* Pt5InPb (P4/mmm, tetragonal): DFT (r2SCAN) volume 18.1 A^3/atom
* I-gold(I) bromide (I4_1/amd, tetragonal): r2SCAN+D3(BJ) computed bandgap energy 2.12 eV
* WSSe (R3m): DFT-LDA (remark: doubtful: it includes the strain energy of another functional's geometry) formation energy from the elements -0.81 eV/atom
* KAl2Ga (F-43m, cubic): PET-MAD-S 1.6 (machine-learned potential) (remark: without LO-TO splitting) highest phonon wavenumber at q = 0 (without LO–TO splitting) 233 cm-1
* MnFe2CoB2 (Cm, monoclinic): DFT (PBE) formation energy from the elements -0.31 eV/atom
* NaAu3S2 (Fd-3m, cubic): MACE-MPA-0 (machine-learned potential) (remark: doubtful: the cell is unstable against strain in DFT) polycrystalline longitudinal elastic wave velocity vl 1.866 km/s, polycrystalline transverse sound velocity 0.331 km/s, elastic-constant Debye temperature TD 40.90 K
* LiLaAg2 (P4/mmm, tetragonal), -1.6% uniaxial strain along [110]: rSCAN volume 23.3 A^3/atom
* MnCdTe2 (R3m, rhombohedral): DFT-LDA (remark: not the ground state) magnetization M 1.25 Bohr magnetons per atom
* palladium diphosphide (PdP2) (C2/c, monoclinic): PET-OMat-S (machine-learned potential) volume 17.1 A^3/atom
* ordered Hg0.5Zn0.5Al3 (P4/mmm, tetragonal), -2.4% biaxial strain in the (110) plane: PET-OMat-S (machine-learned potential) strain energy 2.672 meV per atom, mean in-plane stress (negative in compression) -1.106 GPa
* CaCdCl4, two-dimensional structure, +3% uniaxial strain in its plane, at right angles to a shortest lattice vector, other dimensions held: DFT (PBE) wavenumber of the lowest-lying optical phonon at the Brillouin zone centre (negative if imaginary) 55.19 cm-1
* InGaAlSb3 (Cm, monoclinic): PET-OMAD-S+D3(BJ) (machine-learned potential) volume 29.6 A^3/atom
* L10 iron platinum (P4/mmm, tetragonal): SevenNet-l3i5 (machine-learned potential) wavenumber of the lowest-lying optical phonon at the Brillouin zone centre (negative if imaginary) 127.8 cm-1
* B20 ruthenium monosilicide: DFT (PBE) modulus of rigidity (Hill average) 100.7 GPa, VRH Young's modulus 260.0 GPa, single-crystal elastic constant C11 294.2 GPa, single-crystal elastic constant C12 164.7 GPa, single-crystal elastic constant C44 135.3 GPa
* NiZnInBi (P3m1), +1.5% biaxial strain in the (0001) plane, other dimensions held: DFT (PBEsol) average nearest-neighbor distance 2.577 Å, shortest Bi nearest-neighbour distance 2.727 Å, longest Bi–X distance (X = first-shell neighbor) 3.266 Å
* NiCuAl3 (P3m1, trigonal): DFT (PBEsol) volume 14.0 A^3/atom
* ordered W0.5Mo0.5Se2, two-dimensional structure, -1.6% biaxial strain in its plane: DFT (PBE) electron affinity 3.66 eV
* ordered AlP0.5As0.5 (R3m, rhombohedral), -1.5% biaxial strain in the (0001) plane: DFT (PBE) strain energy 5.448 meV per atom, mean in-plane stress (negative in compression) -2.640 GPa
* MnNbO4 (Cmmm, orthorhombic): DFT (PBEsol) (remark: not the ground state) formation energy from the elements -2.30 eV/atom
* MgSn5O6 (P4mm), +1.5% biaxial strain in the (001) plane, other dimensions held: r2SCAN+D3(BJ) average electron effective mass 0.39 m_0
* ordered Mg0.25Hg0.25Zn0.5S (P3m1, trigonal), +1.2% biaxial strain in the (0001) plane: DFT (PBE) strain energy 1.924 meV per atom, mean in-plane stress (negative in compression) 1.230 GPa
* SiSn (P63/mmc): SevenNet-l3i5 (machine-learned potential) volume 23.1 A^3/atom
* fcc cobalt, no spin: DFT (PBE) density of states N(E) averaged over approximately EF ± 0.4 eV 2.127 states/eV per atom
* ordered Mg0.5Cd0.5In2Se4 (F-43m, cubic): HSE06@PBE computed Eg^dir 1.299 eV